Calculated properties

(010) O$_4$RuTi surface [Cmmm, No. 65], 10.0 Å film by GGA-PBE -> E$_{vac}$ − E$_F$ 5.69 eV
AgScSn [P31m, No. 157], neutral Sc antisite on the Sn site (next to 6 Ag and 3 Sc), 27-atom cell, from the pure elements by r2SCAN+D3(BJ)-ATM (remark: doubtful: it includes the strain energy of another functional's geometry) -> formation energy E$_f$ 2.21 eV